Calculated properties

| Formula | Symmetry | Case | Theory | Remark | Result |
|---|---|---|---|---|---|
| amorphous SiO₂ surface with an OH density of 4.1 nm⁻² | - | reaction O-H* + Hf(NMe2)4 → O-Hf(NMe2)3* + HNMe2 (Hf(NMe2)4 = tetrakis(dimethylamido)hafnium) at a full inhibitor layer of acetic acid (bound by AcOH + OH* → C2H3O2* + H2O; 3.4 per nm²), 1.45 nm² of surface per supercell | HSE06-D3(BJ)//r2SCAN+rVV10 | not checked against measurements; one patch of a glass that a learned potential made; the slab has a lower form | ΔEr for forming the adsorbed products from the non-interacting reactants -1.06 eV; reaction energy including product desorption, relative to the separated reactants -0.98 eV |
| the aqueous cleavage of the Si-O bond of Si(CH3)3-OSiH3 (a cluster model of a low-k organosilicate) by F⁻ with NH4⁺ | - | 3 further explicit waters, etchant at 1 mol/L, its parts already together, associative path | ωB97M-V/SMD//B3LYP-D4 | this method missed its lab check; the change with temperature is unreliable | Gibbs free energy barrier at 80 °C (largest rise from the reactants or any preceding minimum) 91.4 kJ/mol; log10 k (Eyring, per bond, k in s⁻¹, 80 °C, 1 M preassociated etchant) -0.6 |
| Ti7Cl16 | Pnnm | - | r2SCAN+rVV10//rev-vdW-DF2 | open d shells are described poorly without a U; a lower electronic state may exist; only collinear orders in a small cell were searched | net magnetic moment per f.u. 0.00 μB; highest magnetic moment on any atom 1.52 μB |
| the gas-phase dissociation AlH2(iBu)⁺ → AlH2 + iBu⁺ (rearranged) | - | - | ωB97M-V//ωB97X-D3(BJ) | not checked against measurements | dissociation energy (T = 0 K) 1.11 eV |
| a single Mo adatom at an A step (with a square microfacet) of Cu(111) | - | - | r2SCAN+rVV10 | this method missed its lab check on metal adatoms; the adatom is metastable, as it's lower once it enters or rearranges the surface | ΔE_ads at the bottom of the step, from the free atom (negative for exothermic adsorption) -3.345 eV |
| surface dissociation step H₂(ad) → 2 H(ad) on rhodium(111) with a pre-existing hydrogen coverage of 13.9 atoms per nm² | - | slab area 1.01 × 10⁻¹⁴ cm² per cell | harmonic transition-state theory on r2SCAN+rVV10//rev-vdW-DF2 | the same calculation in rev-vdW-DF2 missed its lab check on clean surfaces' barriers; the saddle is mainly another motion than the bond's breaking; the slab's lower magnetic state isn't used | log10 k_fwd (s⁻¹) at 200 °C 12.7; log10 k_fwd (s⁻¹) at 300 °C 12.7; log10 k_fwd (s⁻¹) at 400 °C 12.7; log10 of the reverse rate coefficient in s⁻¹ per surface site at 300 °C, for unit coverages of the reacting species 6.5; common logarithm of the reaction probability per surface collision from the gas phase at 300 °C, layer blocking not included 0.0 |
| free-standing (111) slab of polar orthorhombic (Pca21) Hf₀.₅Zr₀.₅O₂ with 5 cation layers | - | spontaneous polarization along c, Hf and Zr on alternating atomic planes, substitutional NH on O sites at 2 per 45 Å² of each surface | r2SCAN+rVV10 | not checked against measurements | mean bond distance from O to its 4 nearest-neighbor cations at the surface the polarization points away from 2.17 Å; average net Bader charge of O with 4 cation neighbors at the P− surface -1.34 e |
| a-In-Ga-O (cation ratio In:Ga = 3:1) | - | O atom (bonded to 2 In and 2 Ga; 3.83 Å from the defect) at an O vacancy (charge 0; the missing O was bonded to 1 In and 2 Ga; nearest metals Ga at 2.0 Å, In at 2.0 Å, Ga at 2.7 Å, Ga at 3.2 Å and In at 3.5 Å) | DFT (r2SCAN) | such values missed their lab check; a learned potential made the glass | ¹⁷O quadrupolar coupling constant C_Q -1.92 MHz; ηQ 0.23 |
| a-In-Ga-O (cation ratio In:Ga = 1:1) | - | O atom (bonded to 1 In and 2 Ga at 1.89 to 2.03 Å), quenched, defect-free, sample ID 3 | DFT (r2SCAN) | such values missed their lab check; a learned potential made the glass | ¹⁷O quadrupolar coupling constant C_Q 6.33 MHz; ηQ 0.38 |
| W(100) with one W atom 4.6 Å below the surface replaced by Ru | - | - | rev-vdW-DF2 | this method missed its lab check on pure metals | substitution energy E_sub (Ru on the W site, elemental solid reference states) 0.56 eV |
| SiMe3(OH) adsorbed on bare Co(0001) | - | intact molecule, surface coverage 1.19 nm^-2 | r2SCAN+rVV10 | - | net QTAIM charge of the adsorbate -0.02 e; change in work function on adsorption (ΔΦ) -1.26 eV; magnitude of the net Hirshfeld spin moment on the adsorbate 0.05 μB |
| reaction Ni(acac)* → Ni(CH3C(O)CC(CH3)O)* + H* on Al/Ni-terminated NiAl(110) | - | acac: acetylacetonate | optB88-vdW//rev-vdW-DF2 | this method puts whole depositions too far uphill | ΔEr (each adsorbed species calculated separately) 0.10 eV |
| Ru | P6₃/mmc | Cr replacing Ru at the 1/3⟨11-20⟩(0001) edge dislocation, Burgers vector b = 1/3⟨11-20⟩, dislocation line ∥ ⟨1-100⟩, glide plane (0001), defect spacing along the line 9.3 Å | DFT (PBEsol) | - | shortest interatomic distance to Cr at the core 2.42 Å; Löwdin charge on Cr at the dislocation core 0.33 e; distance of the lowest-energy site from the dislocation core centre 2.3 Å; excess Voronoi volume of the lowest-energy site, evaluated in the undecorated dislocation core -2.1 % |
| CN* → C* + N* on C-precovered Ir(111) (3.9 C atoms/nm²) | - | slab area 1.03 × 10⁻¹⁴ cm² per cell | optB88-vdW//rev-vdW-DF2 | not checked against measurements; the search may have missed a lower arrangement of the layer | ΔEr (each adsorbed species calculated separately) 0.68 eV |
| amorphous InGaZnO4 | - | In atom (neighbours O at 2.05, 2.07, 2.13, 2.29 and 2.45 Å; nearest metal Zn at 3.17 Å; 2.66 Å from the defect) at an O vacancy holding two H (charge +1; as two H on metals; the missing O was bonded to 1 Ga and 3 Zn; nearest metals Zn at 1.8 Å, Zn at 1.9 Å, Zn at 2.6 Å, Ga at 3.1 Å and In at 3.4 Å) | HSE06 on r2SCAN geometries | a learned potential made the glass; the structure isn't a minimum in HSE06; this method's Ga and In couplings were 30 to 70% too small in two measured radicals; the isotropic part lacks core polarization; this form is never the stable one in HSE06 | a_iso(¹¹⁵In) -85.3 MHz; ¹¹⁵In hyperfine coupling tensor principal component (smallest in magnitude) -82.6 MHz; ¹¹⁵In hyperfine coupling tensor principal component (intermediate in magnitude) -86.0 MHz; principal hyperfine parameter Aii of ¹¹⁵In (largest in magnitude) -87.3 MHz |
| free-standing (001) slab of polar orthorhombic (Pca21) HfO₂ with 6 cation layers | - | polar axis c, 1×2 cell, with 2 × (OH⁻ added on the positive face and H⁺ added on the negative face), doped with 1 Ce for Hf per 52 Å² cell, dopants in the middle layers | r2SCAN+rVV10 | not checked against measurements; includes a lasting rearrangement of the host | avg. effective CN of Ce 7.4; mean Ce–ligand bond length 2.312 Å; ⟨q_Bader⟩ of Ce 2.41 e; average change in bond vectors far from the dopants 0.09 Å |
| octafluorocyclobutane adsorbed on bare θ-TaN(0001), ending in Ta | - | coverage 1.12 per nm², reacted: split into C4F6 (unbound) and 2 × F (on Ta), 2 C-F bonds opened | rev-vdW-DF2 | the same calculation in r2SCAN+rVV10 missed its lab check; the surface is metastable, as it has a lower form; other products may be lower | reaction energy for chemisorption from the gas, with reaction at the surface (negative = exothermic) -4.72 eV |
| fluorite NiSi2(110) with a flat, clean surface | - | primitive surface cell | LAK + Boltzmann transport | the same calculation in r2SCAN missed its lab check on pure metals | fraction of drift momentum lost in surface scattering, 1 - p (0 if specular) 0.251; Δρ·d per surface, thick-film limit, averaged over current directions 6.75 μΩ cm nm; surface-scattering contribution to the resistivity–thickness product per surface, thick-film limit, current along [11̄0] 10.84 μΩ cm nm; surface-scattering contribution to the resistivity–thickness product per surface, thick-film limit, current along [001] 2.64 μΩ cm nm; drift-momentum loss fraction 1 − p on electron scattering, as calculated before relaxation (specular = 0) 0.198; slope of film resistivity versus inverse thickness per surface, thick-film limit, if surface scattering were fully diffuse 26.92 μΩ cm nm |
| short-circuited Al/o-HfO₂/Al heterostructure (polar Pca2_1 phase, all layers (111)-oriented) | - | MFM stack with abrupt interfaces, single-domain FE of 6 cation layers, FCC aluminum strained to the FE lattice, P counted from nonpolar cubic fluorite | LDA on r2SCAN+rVV10 geometries | the same calculation in HSE06 missed its lab check | conduction-band offset from the electrode Fermi level (P away from the interface) 0.96 eV; electron Schottky barrier height with polarization pointing toward the interface 1.13 eV; hole SBH at the interface on the tail side of the polarization vector 3.33 eV; hole SBH at the interface on the head side of the polarization vector 3.16 eV |
| H-covered Si(001)-2×1 | - | reaction AsH3(g) + H* → AsH2* + H2(g) (exchange with a surface group; the two bonds swap partners) at a surface Ge atom next to Si, 2.36 nm² cell | r2SCAN+rVV10 | - | bond distance of the new As-Ge bond in the product state 2.44 Å |
| dissociation of adsorbed CHCCH into adsorbed CHC and CH on Si-terminated hexagonal MoSi₂(101̄1) | - | - | r2SCAN+rVV10//rev-vdW-DF2 | the same calculation in rev-vdW-DF2 missed its lab check | forward activation barrier from the adsorbed reactant 1.93 eV |
| bare TiN(100) slab | - | reaction NMe3 → C3H8N* + H* (by C-H scission, with the H going to the surface's N; NMe3 = trimethylamine), 1.16 nm² periodic slab, gas held at 10 Pa | transition-state theory on optB88-vdW//r2SCAN+rVV10 | r2SCAN+rVV10 missed its lab check on sticking probabilities; the product can fall back, so it assumes a further step that takes 1 s; with estimated vibrations | log10 of net reaction events per site per second at 150 °C, disregarding competing reactions -17.5; log10 of net reaction events per site per second at 250 °C, disregarding competing reactions -16.6; log10 of net reaction events per site per second at 350 °C, disregarding competing reactions -16.0; log10 of net reaction events per site per second at 450 °C, disregarding competing reactions -15.6 |
| GaN (wurtzite), Sc content 8.33% of cation sites | - | (0001) film, -3% biaxial strain, one Ga₄₄Sc₄N₄₈ SQS, single-domain | DFT (r2SCAN) | not checked against measurements | elastic constant C11 380 GPa; elastic constant C12 174 GPa; elastic constant C13 119 GPa; elastic constant C33 419 GPa; elastic constant C44 81 GPa |
| isolated neutral Cu–Se atom pair | - | lowest potential curve found, separated-atom asymptote set to zero | scalar-relativistic CCSD(T) | not checked against measurements | potential energy of interaction with the atoms 1.3 Å apart 21.64 eV; potential energy of interaction with the atoms 1.4 Å apart 12.44 eV; potential energy of interaction with the atoms 1.5 Å apart 6.540 eV; potential energy of interaction with the atoms 1.6 Å apart 2.764 eV; potential energy of interaction with the atoms 1.8 Å apart -1.062 eV; potential energy of interaction with the atoms 2 Å apart -2.346 eV |